According to r²SCAN, Zn2CdMg2Te5 (R3m) has an atomic volume of 31.9 Å³/atom.